DFT results

We ran harmonic transition-state theory on rev-vdW-DF2 on the reaction Ni(dmap)2* → Ni(CH3N(CH3)CH2C(CH3)O)(dmap)* + H* on Ni/Si-terminated NiSi(010) (axes b < a < c) (dmap: 1-dimethylamino-2-propoxide) (remark: this method missed its lab check on barriers; a much lower path may exist) and found that its log10 of the forward rate constant in s⁻¹ (200 °C) is -0.5, its log10 of the forward rate constant in s⁻¹ (300 °C) is 1.9, its log10 of the forward rate constant in s⁻¹ (400 °C) is 3.7, its log10 of the backward rate constant in s⁻¹ (300 °C, per site at unit coverages) is -0.3 and its log10 of the reaction probability per collision from the gas (300 °C) is 0.0.
We ran r²SCAN with half a core hole on an O atom (neighbours In at 2.10 Å (which has 5 O), In at 2.14 Å (5 O), In at 2.20 Å (5 O), In at 2.55 Å (7 O)) in amorphous In-Zn-O with In:Zn = 5:1 (quenched structure 3, no defects, broadening of 1 eV, energy axis shifted so the ZnO peak matches experiment) (remark: such values missed their lab check; a learned potential made the glass) and found that its onset of the O K-edge absorption (where the cross-section reaches 0.25 Mb) is 531.39 eV, its centroid of the O K-edge absorption (over 528 to 548 eV) is 537.97 eV, its peak energy of the O K-edge absorption (1st of 2 peaks) is 533.3 eV and its peak energy of the O K-edge absorption (2nd of 2 peaks) is 537.9 eV.
When Na_Pb in galena (lead sulfide) in No. 225 (atoms exchanged with reservoirs of the pure elements) is calculated with r²SCAN+rVV10 with HSE06 band edges (remark: not checked against measurements), the formation energy with Fermi level in mid gap is -1.28 eV and the most stable charge with Fermi level in mid gap is -1 e.
We ran ωB97M-V/SMD//B3LYP-D4 on the intermediate in the aqueous cleavage of the Si-O bond of Si(OH)2-O in the ring Si(OH)2O(SiH2O)3 (a cluster model of SiO2) by H2F3⁻ (3 further explicit waters, etchant at 1 mol/L, associative path; at this point: adduct) and found that its Si-O Wiberg bond order (bond to the leaving group) is 0.50, its intrinsic atomic orbital charge on the central Si is 1.91 e, its intrinsic atomic orbital charge on the leaving O is -1.01 e and its Si-F Wiberg bond order (new bond) is 0.50.
We ran rev-vdW-DF2//r²SCAN+rVV10 on the etch step (*Si)CH3 + *Si-H → *Si-*Si + CH4(g) (CH4 leaving, with a neighbour's H; once the site has reacted with 2 H2) on H-terminated 4H-SiC(000-1) (one H per surface C atom) (simulation cell of 0.98 nm²) (remark: r2SCAN+rVV10 missed its lab check on desorption; may include the relief of strain in an etched pit; on the hexagonally stacked one of this polytype's two terraces; other bonds change too) and found that its reaction energy (to the separated products) is -0.93 eV and its desorption energy of the gaseous product is 0.15 eV.
When one F atom replacing one O atom in amorphous Ga-Zn oxide (Ga:Zn atomic ratio 5:1) (3-fold O site, pre-defect bonds to Ga of 1.82/1.84/1.95 Å) is calculated with DD-PBE0 (remark: a learned potential made the glass; not checked against measurements; one site in one model; one of its charges may have a lower form; may include the glass's own relaxation; the ion has left its site, so it's more like an interstitial near a neutral vacancy; includes a lasting rearrangement of the glass), the transition level below conduction band (+1/-1) is 0.23 eV.
When the Ir(111) surface with a quarter monolayer of fcc-hollow O ((2×2) ordered) after taking up 15.7 F per nm² (surface area of 1.02 nm² per cell) is calculated with r²SCAN+rVV10 (remark: a rebuilt layer, which a real surface needn't reach), the mean Bader charge (added F bonded to 1 Ir) is -0.50 e and the mean F-Ir bond length (added F bonded to 1 Ir) is 1.878 Å.
When CH2C(CH)CH2* → CH2CCH* + CH2* on Al-terminated Ni2Al3(10-11) is calculated with r²SCAN+rVV10//rev-vdW-DF2 (remark: not checked against measurements), the reaction energy (each species adsorbed separately) is -0.09 eV.
When the entrance-channel complex of the gas-phase TiHCl3 + AlH3 → TiH2Cl2 + AlH2Cl exchange reaction (singlet spin state) is calculated with ωB97M-V//ωB97X-D3(BJ) (remark: not checked against measurements), the enthalpy at 298 K relative to the separated reactants is -107.5 kJ/mol.
We ran r²SCAN with HSE06 band edges on Pd_i in GaP (gallium phosphide) (at the chemical-potential limit giving the lowest formation energy, Δμ(Pd) = -0.68 eV (elemental reference)) (remark: a lower state may be missing; the defect may not keep this charge in a larger cell; an unsure finite-size correction; not checked against measurements) and found that its formation energy with Fermi level at valence band top (charge +3) is 2.82 eV.
When a surface O atom (bonded to 3 Mo, and to Mo of the adsorbate; 0.1 Å above the adsorbate-free surface's top heavy atom) beside intact adsorbed MoOCl4 on Mo(110), with half a layer of O in threefold hollows (2×1) (coverage 0.89 per nm²) is calculated with r²SCAN+rVV10 (remark: partly dissociated, with a bond stretched by over 18%; at best metastable, as a reacted form is lower), the shortest bond length O-Mo is 2.07 Å, the longest bond length O-Mo is 2.11 Å and the bond length O-Mo (to the adsorbate) is 2.31 Å.
When ZrSSe(Se-Zr-S)/SnS2 in AbC CbA stacking, ZrSSe on top and its atoms listed from the bottom (stacking sequence read from the bottom up, capital letters denote anions, lattice-matched by strain) is calculated with HSE06-D3(BJ) on r²SCAN+rVV10 geometries (remark: not checked against measurements; sensitive to the layer spacing, which this method didn't relax), the energy relative to AbC AcB stacking is 106.42 meV per unit cell.
When a surface Ti atom (bonded to 7 Si, and to Br of the adsorbate; level with the adsorbate-free surface's top heavy atom) beside adsorbed atomic Br on clean C54-TiSi2(001) (adsorbate coverage of 0.64 per nm²) is calculated with r²SCAN on r²SCAN+rVV10 geometries (remark: the thin slab distorts; the surface is metastable, as it has a lower form; includes a rearrangement of the slab; a bond of the surface opens), the Bader charge of Ti (ground state) is 1.29 e and the Bader charge of Ti (with the core hole, counting its charge) is 0.89 e.
When the third transition state in the aqueous cleavage of the Si-O bond of SiF3-OHf(OH)3 (a cluster model of a silicate of Hf) by water (3 further explicit waters, in pure water, associative path; at this point: Si-O forms) is calculated with ωB97M-V/SMD//B3LYP-D4, the Si-O Wiberg bond order (bond to the leaving group) is 0.53, the intrinsic atomic orbital charge on the central Si is 2.01 e, the intrinsic atomic orbital charge on the leaving O is -0.83 e and the Si-O Wiberg bond order (forming bond) is 0.05.
When an O atom (bonded to 1 In and 3 Ga; 2.77 Å from the defect) at an O vacancy holding two H (charge +2; as one H on metal and a hydroxyl; the missing O was bonded to 3 Ga and 1 Zn; nearest metals Ga at 1.8 Å, Ga at 2.0 Å, Ga at 2.4 Å, Zn at 2.7 Å and Ga at 3.5 Å) in amorphous In-Ga-Zn-O (In:Ga:Zn = 1:4:1) is calculated with LAK on r²SCAN geometries (remark: such values missed their lab check; a learned potential made the glass), the quadrupole coupling C_Q of ¹⁷O is 3.54 MHz.
We ran r2SCAN meta-GGA on interstitial Ta in cubic Y2O3 in Ia-3 (in the lowest form on its migration path) (remark: the supercell may bias an open shell's anisotropy; not checked against measurements) and found that its lowest principal value of the elastic dipole (positive if it expands the crystal) (charge +2, Fermi level at the valence band top) is 10.9 eV, its middle principal value of the elastic dipole (positive if it expands the crystal) (charge +2, Fermi level at the valence band top) is 10.9 eV and its highest principal value of the elastic dipole (positive if it expands the crystal) (charge +2, Fermi level at the valence band top) is 15.1 eV.
When interstitial Cl (1.5 Å into the orthorhombic Hf0.5Zr0.5O2 from the electrode's outer plane that the polarization points towards; nearest its centre are Cl at 0.0 Å, Ti at 2.4 Å and Ti at 2.5 Å) in a stack of orthorhombic Hf0.5Zr0.5O2 thin film between (111)-oriented TiN electrodes, with 5.6 additional oxygen atoms per square nanometer is calculated with PBEsol on r²SCAN geometries (remark: atoms' shifts narrowly missed their lab check; one small model of the interface; the oxide has a head-to-head domain wall; includes a wider rearrangement of the stack; atoms move off their sites), the initial-state O 1s binding-energy shift caused by the defect (mean over 2 atoms 2.9 Å from the defect's centre) is 0.07 eV, the initial-state O 1s binding-energy shift caused by the defect (one atom 3.0 Å from the defect's centre, the lower in value of 2 sorts there) is -0.03 eV, the initial-state O 1s binding-energy shift caused by the defect (one atom 3.0 Å from the defect's centre, the higher in value of 2 sorts there) is 0.10 eV, the initial-state N 1s binding-energy shift caused by the defect (mean over 2 atoms 3.1 Å from the defect's centre, the lower in value of 2 sorts there) is -0.02 eV, the initial-state N 1s binding-energy shift caused by the defect (one atom 3.1 Å from the defect's centre, the higher in value of 2 sorts there) is 0.04 eV and the initial-state O 1s binding-energy shift caused by the defect (mean over 2 atoms 3.2 Å from the defect's centre) is 0.08 eV.
When the reaction of NbF5 with CH3SH to form Nb(CH3S)F4 and HF in the gas phase is calculated with PBE0-D3(BJ)//ωB97X-D3(BJ) (remark: the same calculation in ωB97M-V missed its lab check on activation energies; the saddle lies below the separated products), the activation enthalpy at 298 K (from separated reactants, singlet path) is 23.5 kJ/mol.
We ran DD-PBE0 on HSE06 geometries on Cu_La in A-lanthanum oxide (charge +1, spin 1/2, about C1 symmetry, nucleus: O with 4 La at 2.37 to 2.45 Å, 2.92 Å from the atom with the most spin) (remark: a lower, rearranged state exists) and found that its isotropic ¹⁷O hyperfine coupling a is -3.45 MHz, its axial ¹⁷O hyperfine coupling b (A∥ = a + 2b) is -5.42 MHz, its quadrupole coupling eQVzz/h of ¹⁷O is -0.84 MHz and its net spin on the atom (in its Voronoi cell) is 0.029 electrons.
When the reaction Zr(CH3CN)* + 4 F* → ZrF4(CH3CN)(g) at the added Zr atom (originally bonded to 6 F) on (100) surface of β-ZrF4 with one ZrF4 unit added (surface area of 1.54 nm² per cell) is calculated with HSE06-D3(BJ)//r²SCAN+rVV10 (remark: not checked against measurements), the desorption energy of the etch product is 2.37 eV.
When the reaction Se-Se + H2S → Se-SH + H-Se of one molecule with one Se-Se bond in glassy GeSe2 (at one 2.35 Å bond picked as typical, with the attacked Se bonded to 1 Se and 1 Ge, and the leaving Se to 1 Se and 1 Ge at an angle of 94° to the bond, before the molecule comes) is calculated with r²SCAN+rVV10 (remark: a learned potential made the glass), the Bader charge of the attacked Se is -0.22 e and the Bader charge of the leaving Se is -0.22 e.
We ran HSE06 hybrid DFT on Ni_C in diamond (carbon) (charge +1, spin 1/2, about C2v symmetry, nucleus: C with 4 C at 1.52 to 1.55 Å, 3.91 Å from the atom with the most spin, mean of 2 alike) and found that its isotropic ¹³C hyperfine coupling a is 23.7 MHz, its axial ¹³C hyperfine coupling b (A∥ = a + 2b) is 4.06 MHz, its net spin on the atom (in its Voronoi cell) is 0.030 electrons, its net s spin on the atom (in its PAW sphere) is 0.004 electrons and its net p spin on the atom (in its PAW sphere) is 0.019 electrons.
When polar orthorhombic (Pca21) Hf0.5Zr0.5O2 with Ga on 3.12% of the cation sites, Sc on 3.12% of the cation sites and compensating vacancies on 1.56% of the O sites (stress-free, one quasi-random Hf15Zr15GaScO63 cell) is calculated with HSE06 hybrid DFT, the mean static permittivity (at fixed strain) is 22.9, the static permittivity along the long axis a (at fixed strain) is 19.8, the static permittivity along b (at fixed strain) is 23.9 and the static permittivity along the polar axis c (at fixed strain) is 24.9.
When perovskite PbTiO3 with 1 Zr for Ti in 8 formula units (stress-free, space group P4mm) is calculated with r²SCAN+rVV10 (remark: not checked against measurements; functionals give different forms of the perovskite cell), the effective coordination number of Ti is 4.8, the largest displacement of Ti from its ideal site is 0.38 Å, the mean bond length of Zr is 2.053 Å, the shortest bond of Zr is 1.959 Å, the effective coordination number of Zr is 5.3 and the largest displacement of Zr from its ideal site is 0.31 Å.
When antipolar o-HfO2 (Pbca) with 6.25% of cation sites occupied by Mg and 6.25% by W (zero external stress, random alloy modelled by one Hf28Mg2W2O64 SQS) is calculated with r2SCAN meta-GGA (remark: not checked against measurements), the theoretical band gap (counting any defect levels) is 2.90 eV.
When a Mn_Ga-B_Ga pair in GaN (gallium nitride) (charge +1, spin 3/2, about C1 symmetry, nucleus: Ga with 4 N at 1.93 to 2.00 Å, 3.11 Å from the atom with the most spin) is calculated with PBEsol on HSE06 geometries, the quadrupole coupling eQVzz/h of ⁶⁹Ga is 14.8 MHz and the net spin on the atom (in its Voronoi cell) is 0.011 electrons.
When a H_i-Li_Zn pair in ZnSe (zinc selenide) (charge 0, atom: Li with 3 Se at 2.39 to 2.40 Å, part of the defect) is calculated with r²SCAN ΔSCF (remark: such values missed their lab check, which had only other elements), the core-level Li 1s binding-energy shift (relative to Li on Zn's site at charge -1) is 0.98 eV, the initial-state part of the Li 1s shift (relative to Li on Zn's site at charge -1) is 0.95 eV and the final-state (screening) part of the Li 1s shift (relative to Li on Zn's site at charge -1) is 0.03 eV.
We ran RPBE on r²SCAN geometries on migration of the Mg interstitial in W2C (ditungsten carbide) in No. 162 (remark: not checked against measurements) and found that its migration barrier (within the (001) plane) is 1.10 eV, its migration barrier (in all three dimensions) is 1.99 eV and its solution energy at the highest saddle (against bulk Mg) is 6.83 eV.
When an O atom (bonded to 1 In, 1 Ga and 1 Zn; to 2 In, 1 Ga and 1 Zn without the defect; 2.44 Å from the defect) at an O vacancy (charge +2; the missing O was bonded to 1 Ga and 2 Zn; nearest metals Zn at 2.1 Å, Ga at 2.1 Å, Zn at 2.9 Å, In at 2.9 Å and Ga at 3.1 Å) in a-InGaZnO4 cooled at a rate of 3 × 10¹² K/s is calculated with r2SCAN meta-GGA (remark: such values missed their lab check; a learned potential made the glass; includes a lasting rearrangement of the glass), the quadrupole coupling C_Q of ¹⁷O is -4.18 MHz and the field-gradient asymmetry η is 0.83.
When a V_B-N_B pair in h-boron nitride (at the measured lattice, charge -2, spin 1/2, about C1 symmetry, nucleus: N with 1 N at 1.42 Å and 2 B at 1.44 to 1.47 Å, 1.42 Å from the atom with the most spin) is calculated with r²SCAN on HSE06 geometries (remark: in a test radical the isotropic part was over 25% off the all-electron value), the isotropic ¹⁴N hyperfine coupling a is -0.42 MHz and the axial ¹⁴N hyperfine coupling b (A∥ = a + 2b) is 2.24 MHz.
When an isolated Ag atom dissolved in a-SiOC (9% C, no H) (in the -1 charge state, mean over the most stable site of each cell) is calculated with r2SCAN meta-GGA (remark: the glass is a bond-switching model), the Bader charge of Ag is 0.07 e and the net spin moment is 0.0 μB.
We ran HSE06 hybrid DFT on V_Al in rhombohedral lanthanum aluminate in No. 167 (spin magnetic moments of 1 and 0 μB in charge states -2 and -3, respectively) (remark: one charge is never the lowest (negative U)) and found that its mass-weighted displacement ΔQ between the charge states (-2/-3) is 3.47 amu^½ Å and its largest displacement of an atom between the charge states (-2/-3) is 0.22 Å.